According to vdW-DF-C09, trigonal HfTi2Pt9 (P-3m1) (remark: doubtful: it includes the strain energy of another functional's geometry) has an alloy formation enthalpy from the Pm-3m parent compounds TiPt3 and HfPt3 of 5.576 meV per atom.